According to r²SCAN, Pd2RhTe4 [C2/m] has a hyperbolic spectral bandwidth Δ(ħω) of 0.00 eV and an average interband ε₂ between 800 and 2500 nm of 50. According to r²SCAN, SrAuZnGa2 [I-4m2] has a hyperbolic spectral bandwidth Δ(ħω) of 0.00 eV and an average interband ε₂ between 800 and 2500 nm of 25. At the r²SCAN level, Sr3In9Ga2 [Immm] shows a hyperbolic spectral bandwidth Δ(ħω) of 0.00 eV and an average interband ε₂ between 800 and 2500 nm of 54. According to r²SCAN, BaAg3In3 [Pmmn] has a hyperbolic spectral bandwidth Δ(ħω) of 0.00 eV and an average interband ε₂ between 800 and 2500 nm of 49. According to r²SCAN, CuAgGa4 [P4/mmm] has a hyperbolic spectral bandwidth Δ(ħω) of 0.00 eV and an average interband ε₂ between 800 and 2500 nm of 43. According to r²SCAN, Mg3CuGa3Ge2 [P-62m] has a hyperbolic spectral bandwidth Δ(ħω) of 0.00 eV and an average interband ε₂ between 800 and 2500 nm of 31. According to r²SCAN, Sr2Cu3Ga5 [Ibam] has a hyperbolic spectral bandwidth Δ(ħω) of 0.00 eV and an average interband ε₂ between 800 and 2500 nm of 34. According to r²SCAN, Ti2PtGa [P4/mmm] has a hyperbolic spectral bandwidth Δ(ħω) of 0.00 eV and an average interband ε₂ between 800 and 2500 nm of 39. At the r²SCAN+rVV10 level, PdGeTe4 [P2/m] shows a hyperbolic spectral bandwidth Δ(ħω) of 0.00 eV and an average interband ε₂ between 800 and 2500 nm of 71. According to r²SCAN, Ca3Ag8In [R3m] has a hyperbolic spectral bandwidth Δ(ħω) of 0.00 eV and an average interband ε₂ between 800 and 2500 nm of 50. According to r²SCAN, CuGa6 [Cmcm] has a hyperbolic spectral bandwidth Δ(ħω) of 0.00 eV and an average interband ε₂ between 800 and 2500 nm of 96. According to r²SCAN, ordered Mg0.5Zn0.5Hf2 [P4/mmm] has a hyperbolic spectral bandwidth Δ(ħω) of 0.00 eV and an average interband ε₂ between 800 and 2500 nm of 31. At the r²SCAN level, Ni9IrGe2 [P4/mmm] shows a hyperbolic spectral bandwidth Δ(ħω) of 0.00 eV and an average interband ε₂ between 800 and 2500 nm of 60. At the r²SCAN level, Sr3Ag4Au2 [C2/m] shows a hyperbolic spectral bandwidth Δ(ħω) of 0.00 eV and an average interband ε₂ between 800 and 2500 nm of 16. At the r²SCAN level, YGa6 [P4/nbm] shows a hyperbolic spectral bandwidth Δ(ħω) of 0.00 eV and an average interband ε₂ between 800 and 2500 nm of 42. According to r²SCAN, Ca2AgAu4Zn3 [P-4m2] has a hyperbolic spectral bandwidth Δ(ħω) of 0.00 eV and an average interband ε₂ between 800 and 2500 nm of 46.